With PBE, we obtain for sodium lanthanum titanate (NaLaTi2O6) (space group Amm2, orthorhombic) a mean atomic volume of 12.0 Å^3/atom.